Simulation summary

We ran SevenNet-0 (machine-learned potential) on Nb5B6 (Cmmm) and found that its volume is 10.9 A^3/atom.
We ran GFN1-xTB (tight binding) on wurtzite aluminium arsenide (+1.5% [1-100] uniaxial strain, lateral dimensions fixed) and found that its lowest zone-centre optic mode frequency (negative when imaginary) is 40.33 cm⁻¹.
We ran rigid-ion Morse (force field) on SnMg2GeO6 (R3) and found that its bulk elastic modulus is 165 GPa.
When Hg3SeTe2 (C222_1) is calculated with WC, the enthalpy of formation is -0.19 eV atom⁻¹.
When BeCdSeTe (P3m1) is calculated with GGA-PBE, the lowest zone-centre optic mode frequency (negative when imaginary) is 48.36 cm⁻¹.
We ran GGA-PBEsol on Pd2GeSi (Pmc21) (+2.25% shear strain between [001] and [010]) and found that its density of states N(E) averaged over approximately EF ± 0.2 eV is 0.256 states/eV per atom.
We ran GGA-PBE on Co20Ta3B6 (Fm-3m) and found that its net magnetic moment μ is 0.47 μB/atom.
When Ni2CoFe (R-3m) ((0001) in-plane biaxial strain of -1.5%) is calculated with GGA-PBEsol, the net magnetic moment μ is 1.35 μB/atom.
We ran GGA-PBE on Ni6FeMn (P4/mmm) (+1.5% biaxial strain in (100), no Poisson relaxation) and found that its calculated band-gap energy is 0.00 eV.
We ran vdW-DF2 on C49 zirconium disilicide and found that its density of states N(E) averaged over approximately EF ± 0.2 eV is 0.281 states/eV per atom.
We ran r²SCAN on In3P2As (Cm) (Cm ordered phase, 44% dissimilar pairs) and found that its volume is 26.6 A^3/atom.
We ran LDA on Ti2C (Fd-3m) and found that its density of states N(E) averaged over approximately EF ± 0.4 eV is 0.545 states/eV per atom.
When lithium nitrate (LiNO3) (R-3c) is calculated with GW (G0W0@PBE), the calculated Eg^dir is 7.181 eV.
When Sn2NbS6 (P-3m1) (P = 3 GPa) is calculated with LDA+SOC, the calculated band-gap energy is 0.00 eV.
When BiCu4As3S4 (Pm) ((001) in-plane biaxial strain of -1.6%) is calculated with RPBE+D3 (remark: doubtful: the average over energy may be far from the value at the Fermi level itself, and can even change the other way), the density of states N(E) averaged over approximately EF ± 0.4 eV is 0.125 states/eV per atom.
We ran LDA on GaAlP2 (P-4m2) (-0.75% strain applied along the [110] axis) and found that its volume is 20.0 A^3/atom.
When Mo5TiN6 (P-3m1) is calculated with SevenNet-l3i5 (machine-learned potential), the enthalpy of formation is -0.40 eV atom⁻¹.
We ran LAK on Hg4SSeTe2 (P3m1) (+0.8% uniaxial strain along [0001]) and found that its calculated band-gap energy is 0.00 eV.
We ran revPBE on NbNaS2 (P6_3/mmc) and found that its calculated Eg^dir is 1.389 eV.
We ran GGA-PBE on TiZrSiGe (Pm) (P = 12 GPa) and found that its density of states N(E) averaged over approximately EF ± 0.2 eV is 0.471 states/eV per atom.
We ran MACE-MPA-0 (machine-learned potential) on In2PAs (R-3m) and found that its bulk elastic modulus is 70 GPa.
When InScGaN3 (P3m1) is calculated with GGA-PBE, the volume is 11.5 A^3/atom.
When Bi2GaIn (P-4m2) is calculated with vdW-DF-cx, the volume is 28.5 A^3/atom.
We ran rev-vdW-DF2 on GeBi2Sb2Te7 (P-3m1) ((0001) in-plane biaxial strain of +2%) and found that its cell parameter a is 4.438 angstrom, its lattice parameter c is 23.39 angstrom, its mass density is 6.773 g/cm^3, its mean nearest-neighbour distance is 3.081 angstrom, its shortest Ge–X distance (X in the first shell) is 3.043 angstrom and its distance from germanium to the furthest atom in its first coordination sphere is 3.043 angstrom.